Simulation summary

ZrS2 [R-3m] was studied in HISS, where its calculated minimum direct band gap equals 2.753 eV.